First-principles data

Crystal, Space group, Method, Result
intermetallic CaZn₂GaAl, I-4m2, DFT-r2SCAN, ⟨V_Bader⟩(Ca) 14.3 Å^3; ⟨V_Bader⟩(Zn) 21.9 Å^3; ⟨V_Bader⟩(Ga) 21.2 Å^3; ⟨V_Bader⟩(Al) 14.5 Å^3
intermetallic YMg₅Ag₆, P2/m, DFT-r2SCAN, ⟨V_Bader⟩(Y) 15.9 Å^3; ⟨V_Bader⟩(Mg) 6.6 Å^3; ⟨V_Bader⟩(Ag) 30.3 Å^3
Tl₆TeS₂, P31m, r2SCAN+rVV10, ⟨V_Bader⟩(Tl) 30.4 Å^3; ⟨V_Bader⟩(Te) 38.9 Å^3; ⟨V_Bader⟩(S) 27.5 Å^3
ruthenium copper phosphide (Ru₆CuP₄), P-6m2, DFT-r2SCAN, ⟨V_Bader⟩(Ru) 13.9 Å^3; ⟨V_Bader⟩(Cu) 12.2 Å^3; ⟨V_Bader⟩(P) 12.7 Å^3
CaZn2GaGe, Imm2, DFT-r2SCAN, ⟨V_Bader⟩(Ca) 14.3 Å^3; ⟨V_Bader⟩(Zn) 17.8 Å^3; ⟨V_Bader⟩(Ga) 19.0 Å^3; ⟨V_Bader⟩(Ge) 25.1 Å^3
intermetallic Nd₂Cu₂Cd, P4/mbm, DFT-r2SCAN, ⟨V_Bader⟩(Nd) 21.6 Å^3; ⟨V_Bader⟩(Cu) 21.1 Å^3; ⟨V_Bader⟩(Cd) 28.4 Å^3
C₃₀H₂₄CoN₈O₁₀, P-1, r2SCAN+rVV10, ⟨V_Bader⟩(Co) 7.4 Å^3; ⟨V_Bader⟩(C) 9.3 Å^3; ⟨V_Bader⟩(O) 15.8 Å^3; ⟨V_Bader⟩(N) 13.7 Å^3; ⟨V_Bader⟩(H) 4.8 Å^3
Rb3Cd2FeCl9, C2/m, r2SCAN+U+rVV10, ⟨V_Bader⟩(Rb) 28.5 Å^3; ⟨V_Bader⟩(Cd) 15.1 Å^3; ⟨V_Bader⟩(Fe) 10.7 Å^3; ⟨V_Bader⟩(Cl) 30.2 Å^3
Rb2Ga2Te3, C2/m, r2SCAN+rVV10, ⟨V_Bader⟩(Rb) 30.0 Å^3; ⟨V_Bader⟩(Ga) 20.3 Å^3; ⟨V_Bader⟩(Te) 50.4 Å^3
niobium iridium tin germanide (Nb₂Ir₂SnGe), Pm, DFT-r2SCAN, ⟨V_Bader⟩(Nb) 14.6 Å^3; ⟨V_Bader⟩(Ir) 23.6 Å^3; ⟨V_Bader⟩(Sn) 19.7 Å^3; ⟨V_Bader⟩(Ge) 17.3 Å^3
lithium thallium neptunium telluride (Li₂Tl₂NpTe₄), C2/m, r2SCAN+rVV10, ⟨V_Bader⟩(Li) 3.9 Å^3; ⟨V_Bader⟩(Tl) 32.6 Å^3; ⟨V_Bader⟩(Np) 22.4 Å^3; ⟨V_Bader⟩(Te) 45.3 Å^3
rubidium zirconium hydride (Rb₂ZrH₆), Ama2, DFT-r2SCAN, ⟨V_Bader⟩(Rb) 26.0 Å^3; ⟨V_Bader⟩(Zr) 13.5 Å^3; ⟨V_Bader⟩(H) 11.0 Å^3
intermetallic Cu₆ZnGa₂, C2/m, DFT-r2SCAN, ⟨V_Bader⟩(Cu) 12.1 Å^3; ⟨V_Bader⟩(Zn) 12.1 Å^3; ⟨V_Bader⟩(Ga) 13.2 Å^3
cesium beryllium uranium chloride (CsBe₂UCl₈), R-3, r2SCAN+U, ⟨V_Bader⟩(Cs) 38.9 Å^3; ⟨V_Bader⟩(Be) 1.8 Å^3; ⟨V_Bader⟩(U) 22.1 Å^3; ⟨V_Bader⟩(Cl) 33.1 Å^3
manganese iron silicide (MnFe₆Si), Cmmm, DFT-r2SCAN, ⟨V_Bader⟩(Mn) 11.0 Å^3; ⟨V_Bader⟩(Fe) 11.4 Å^3; ⟨V_Bader⟩(Si) 13.4 Å^3
Mo2O2(PO4)(P2O7), P-1, r2SCAN+U, ⟨V_Bader⟩(Mo) 9.2 Å^3; ⟨V_Bader⟩(P) 2.8 Å^3; ⟨V_Bader⟩(O) 16.0 Å^3
barium yttrium manganese oxide (BaYMn₂O₆), C2/m, r2SCAN+U, ⟨V_Bader⟩(Ba) 20.1 Å^3; ⟨V_Bader⟩(Y) 12.4 Å^3; ⟨V_Bader⟩(Mn) 7.1 Å^3; ⟨V_Bader⟩(O) 11.6 Å^3
intermetallic Nb₂VCo₃, P6₃/mmc, DFT-r2SCAN, ⟨V_Bader⟩(Nb) 14.5 Å^3; ⟨V_Bader⟩(V) 10.4 Å^3; ⟨V_Bader⟩(Co) 13.3 Å^3
Rb2CaEuP2, P-4m2, r2SCAN+rVV10, ⟨V_Bader⟩(Rb) 32.8 Å^3; ⟨V_Bader⟩(Ca) 15.8 Å^3; ⟨V_Bader⟩(Eu) 23.1 Å^3; ⟨V_Bader⟩(P) 48.5 Å^3
CsHg2S2Cl, Pmmn, r2SCAN+rVV10, ⟨V_Bader⟩(Cs) 36.8 Å^3; ⟨V_Bader⟩(Hg) 26.1 Å^3; ⟨V_Bader⟩(S) 29.3 Å^3; ⟨V_Bader⟩(Cl) 37.2 Å^3
NbTeI3, P2/c, r2SCAN+rVV10, ⟨V_Bader⟩(Nb) 14.8 Å^3; ⟨V_Bader⟩(Te) 36.4 Å^3; ⟨V_Bader⟩(I) 42.0 Å^3
NiAs-type MoN, P63/mmc, DFT-r2SCAN, ⟨V_Bader⟩(Mo) 10.8 Å^3; ⟨V_Bader⟩(N) 9.1 Å^3
potassium lithium zirconium telluride (KLiZrTe₃), P2₁/m, r2SCAN+rVV10, ⟨V_Bader⟩(K) 22.5 Å^3; ⟨V_Bader⟩(Li) 3.8 Å^3; ⟨V_Bader⟩(Zr) 15.3 Å^3; ⟨V_Bader⟩(Te) 48.2 Å^3
AgNbF6, C2/m, DFT-r2SCAN, ⟨V_Bader⟩(Ag) 20.7 Å^3; ⟨V_Bader⟩(Nb) 8.5 Å^3; ⟨V_Bader⟩(F) 16.1 Å^3
C₁₄H₁₂BNO₈, P-1, r2SCAN+rVV10, ⟨V_Bader⟩(C) 9.2 Å^3; ⟨V_Bader⟩(H) 4.0 Å^3; ⟨V_Bader⟩(B) 1.9 Å^3; ⟨V_Bader⟩(O) 17.3 Å^3; ⟨V_Bader⟩(N) 14.0 Å^3
Rb4Cd3SnBr12, Im-3m, r2SCAN+rVV10, ⟨V_Bader⟩(Rb) 32.4 Å^3; ⟨V_Bader⟩(Cd) 16.6 Å^3; ⟨V_Bader⟩(Sn) 20.5 Å^3; ⟨V_Bader⟩(Br) 39.7 Å^3
potassium bismuth mercury oxide (K₃BiHg₂O₆), C2/m, DFT-r2SCAN, ⟨V_Bader⟩(K) 18.5 Å^3; ⟨V_Bader⟩(Bi) 13.3 Å^3; ⟨V_Bader⟩(Hg) 21.0 Å^3; ⟨V_Bader⟩(O) 14.7 Å^3
intermetallic Y₃Ir₃Ga, Cmcm, DFT-r2SCAN, ⟨V_Bader⟩(Y) 15.3 Å^3; ⟨V_Bader⟩(Ir) 27.4 Å^3; ⟨V_Bader⟩(Ga) 16.4 Å^3
intermetallic ZrTiAl₂, P4/mmm, DFT-r2SCAN, ⟨V_Bader⟩(Zr) 17.3 Å^3; ⟨V_Bader⟩(Ti) 13.4 Å^3; ⟨V_Bader⟩(Al) 20.2 Å^3
NiAs-type ZrTe, -, DFT-r2SCAN, ⟨V_Bader⟩(Zr) 16.9 Å^3; ⟨V_Bader⟩(Te) 31.4 Å^3
strontium ruthenium oxide (Sr₃RuO₆), P2₁/c, DFT-r2SCAN, ⟨V_Bader⟩(Sr) 16.5 Å^3; ⟨V_Bader⟩(Ru) 9.3 Å^3; ⟨V_Bader⟩(O) 14.5 Å^3
Cs2CdGeCl6, Fm-3m, r2SCAN+rVV10, ⟨V_Bader⟩(Cs) 37.0 Å^3; ⟨V_Bader⟩(Cd) 15.6 Å^3; ⟨V_Bader⟩(Ge) 15.4 Å^3; ⟨V_Bader⟩(Cl) 30.3 Å^3